r2SCAN predicts that olivine-type Mg2SiS4 has a κL along the highest-κ direction at 300 K (r2SCAN, BTE) of 6.55 W m-1 K-1.
r2SCAN gives scheelite-type SrZnF4 a κL along the highest-κ direction at 300 K (r2SCAN, BTE) of 1.96 W m-1 K-1.
r2SCAN predicts that pyrochlore La2Hf2O7 (space group Fd-3m) (temperature: 300) has a κL along the highest-κ direction at 300 K (r2SCAN, BTE) of 2.83 W m-1 K-1, a lattice contribution to the thermal conductivity at 300 K (directional average, single isotope per element, r2SCAN + BTE) of 2.83 W m-1 K-1, a relative weight of four-phonon processes in the scattering of heat-conducting phonons at 300 K (r2SCAN Boltzmann transport) of 13.7 %, a thermal-conductivity-weighted median phonon mean free path at 300 K from r2SCAN BTE calculations of 20.1 nm, a r2SCAN-BTE κl ∥ a at 300 K of 2.83 W m-1 K-1 and a lattice thermal conductivity along the b axis at 300 K (BTE, r2SCAN) of 2.83 W m-1 K-1.
r2SCAN predicts that Zn2AlO2N (space group Cmc21) has a κL along the highest-κ direction at 300 K (r2SCAN, BTE) of 26.60 W m-1 K-1.
r2SCAN gives SrLaMgTaO6 (space group No. 4) (temperature: 300) a κL along the highest-κ direction at 300 K (r2SCAN, BTE) of 4.01 W m-1 K-1, a lattice contribution to the thermal conductivity at 300 K (directional average, single isotope per element, r2SCAN + BTE) of 3.80 W m-1 K-1, a relative weight of four-phonon processes in the scattering of heat-conducting phonons at 300 K (r2SCAN Boltzmann transport) of 5.6 %, a thermal-conductivity-weighted median phonon mean free path at 300 K from r2SCAN BTE calculations of 62.7 nm, a r2SCAN-BTE κl ∥ a at 300 K of 4.01 W m-1 K-1 and a lattice thermal conductivity along the b axis at 300 K (BTE, r2SCAN) of 3.70 W m-1 K-1.
r2SCAN predicts that Ca3BN3 (space group No. 123) has a κL along the highest-κ direction at 300 K (r2SCAN, BTE) of 13.20 W m-1 K-1.
r²SCAN+rVV10 predicts that K2SrMgSb2 (space group No. 26) has a κL along the highest-κ direction at 300 K (r2SCAN, BTE) of 1.64 W m-1 K-1.
r²SCAN+rVV10 predicts that Rb2Zn3SiP4 (space group No. 21) has a κL along the highest-κ direction at 300 K (r2SCAN, BTE) of 2.26 W m-1 K-1.